[ωB97M-V//ωB97X-D3(BJ)] reaction SbO2F(g) + e⁻ → SbOF⁻(g) + O(g) (remark: not checked against measurements; unsure, as CCSD(T) disagrees): thermodynamic threshold energy at 0 K = 0.24 eV
[ωB97M-V//ωB97X-D3(BJ)] the gas-phase dissociative electron attachment e⁻ + InH3(py) → InH2(py) + H⁻, py: pyridine (remark: not checked against measurements): thermodynamic threshold energy at 0 K = 2.41 eV
[CCSD(T)//ωB97X-D3(BJ)] gas-phase ion-pair formation e⁻ + TiCpBr → TiCp⁺ + Br⁻ + e⁻ (remark: not checked against measurements): thermodynamic threshold energy at 0 K = 7.21 eV
[CCSD(T)//ωB97X-D3(BJ)] the gas-phase dissociative ionization e⁻ + ZnMe(nPr) → ZnMe + nPr⁺ (rearranged) + 2 e⁻ (remark: not checked against measurements): thermodynamic threshold energy at 0 K = 10.34 eV
[CCSD(T)//ωB97X-D3(BJ)] gas-phase dissociative ionization e⁻ + IrMe2 → IrMe + CH3⁺ + 2 e⁻ (remark: not checked against measurements): thermodynamic threshold energy at 0 K = 12.41 eV
[ωB97M-V//ωB97X-D3(BJ)] gas-phase dissociative ionization e⁻ + SnCl3(StBu) → SnCl3 + StBu⁺ (rearranged) + 2 e⁻ (remark: not checked against measurements): thermodynamic threshold energy at 0 K = 9.16 eV
[r2SCAN-D4//ωB97X-D3(BJ)] gas-phase dissociative ionization e⁻ + CH2=CF → CF + CH2⁺ + 2 e⁻, parent molecule: 1-fluorovinyl radical (remark: not checked against measurements): thermodynamic threshold energy at 0 K = 15.96 eV
[r2SCAN-D4//ωB97X-D3(BJ)] the gas-phase ion-pair formation e⁻ + Fe(CO)5 → Fe(CO)4⁻ + CO⁺ + e⁻ (remark: not checked against measurements; the double hybrid and the other functionals disagree): thermodynamic threshold energy at 0 K = 13.12 eV